Calculated properties

Q: What does r²SCAN give for Cs2TlCd2F7 (cesium thallium cadmium fluoride) (I4/mmm, #139)?
A: The energy separation between the two highest valence bands is 0.00 eV.

Q: What does r2SCAN+rVV10 give for C15H15N3O5Zn (P-1, #2)?
A: The energy separation between the two highest valence bands is 0.00 eV.

Task: estimate the r2SCAN+rVV10 result for Pb2In3PaTe6 (lead indium protactinium telluride) (C2/m, #12).
Answer: energy separation between the two highest valence bands 0.42 eV

Task: estimate the r2SCAN+rVV10 result for C11H16N3O8P (P-1, #2).
Answer: energy separation between the two highest valence bands 0.00 eV

Task: estimate the r²SCAN result for As6Ca5Ge2 (Pbam, #55).
Answer: energy separation between the two highest valence bands 0.00 eV

Task: estimate the r²SCAN result for CaAl2Si2O7(OH)2·H2O (Pna2_1, #33).
Answer: energy separation between the two highest valence bands 0.00 eV

Task: estimate the r²SCAN result for triclinic silver dimolybdate.
Answer: energy separation between the two highest valence bands 0.06 eV

Task: estimate the r²SCAN result for LaZnInS3 (lanthanum zinc indium sulfide) (Pnma, #62).
Answer: energy separation between the two highest valence bands 0.32 eV

Q: What does r²SCAN give for HgO7S2 (P2_1/c, #14)?
A: The energy separation between the two highest valence bands is 0.00 eV.

Task: estimate the r²SCAN result for Sc2(SO4)3 (scandium(III) sulfate) (R-3c, #167).
Answer: energy separation between the two highest valence bands 0.01 eV

Task: estimate the r2SCAN+rVV10 result for C16H22O14P4Pr2 (P-1, #2).
Answer: energy separation between the two highest valence bands 0.31 eV

Task: estimate the r2SCAN+rVV10 result for KSe4SiSm (P2_1, #4).
Answer: energy separation between the two highest valence bands 0.03 eV

Task: estimate the r²SCAN result for beta-LiO2Rh.
Answer: energy separation between the two highest valence bands 0.00 eV

Q: What does r²SCAN give for the Hf-Ir-Cu-Sn compound HfIrCuSn (F-43m, #216)?
A: The energy separation between the two highest valence bands is 0.61 eV.

Q: What does r²SCAN give for MgSnF4 (magnesium tin fluoride) (Cmc2_1, #36)?
A: The energy separation between the two highest valence bands is 0.00 eV.

Q: What does r2SCAN+rVV10 give for C15H16N2O4 (P-1, #2)?
A: The energy separation between the two highest valence bands is 0.06 eV.

Q: What does r2SCAN+rVV10 give for Sr2NI (R-3m)?
A: The energy separation between the two highest valence bands is 0.00 eV.

Q: What does r²SCAN give for Si (silicon) (I-43m, #217)?
A: The energy separation between the two highest valence bands is 0.00 eV.

Q: What does r²SCAN give for Ca2Cl2HgO2 (C2/m, #12)?
A: The energy separation between the two highest valence bands is 0.00 eV.

Q: What does r2SCAN+rVV10 give for C9H9NO2 (P-1, #2)?
A: The energy separation between the two highest valence bands is 0.00 eV.

Q: What does r2SCAN+rVV10 give for CsBaTaS4 (cesium barium tantalum sulfide) (P2_1/m, #11)?
A: The energy separation between the two highest valence bands is 0.03 eV.

Q: What does r2SCAN+rVV10 give for Na2TlIrCl8 (P2/m)?
A: The energy separation between the two highest valence bands is 0.18 eV.

Q: What does r²SCAN give for Ag4TeO5 (I4/m)?
A: The energy separation between the two highest valence bands is 0.18 eV.

Task: estimate the r2SCAN+rVV10 result for C20H14F2O3 (P-1, #2).
Answer: energy separation between the two highest valence bands 0.02 eV

Task: estimate the r2SCAN+rVV10 result for Tl3La2DySe6 (C2/m).
Answer: energy separation between the two highest valence bands 0.99 eV

Task: estimate the r²SCAN result for Y2AgAuO4 (yttrium silver gold oxide) (P-6m2, #187).
Answer: energy separation between the two highest valence bands 0.40 eV

Task: estimate the r²SCAN result for InO(OH) (P213).
Answer: energy separation between the two highest valence bands 0.00 eV

Q: What does r²SCAN give for RuGe4P4 (P1)?
A: The energy separation between the two highest valence bands is 0.26 eV.

Task: estimate the r²SCAN result for Lu3ScO6 (R-3).
Answer: energy separation between the two highest valence bands 0.00 eV

Q: What does r²SCAN give for B2CaO6Th (R-3, #148)?
A: The energy separation between the two highest valence bands is 0.13 eV.

Task: estimate the r2SCAN+rVV10 result for B2O6SnTl2 (R-3m, #166).
Answer: energy separation between the two highest valence bands 0.33 eV

Task: estimate the r2SCAN+rVV10 result for RbBrCl2 (R-3m).
Answer: energy separation between the two highest valence bands 0.00 eV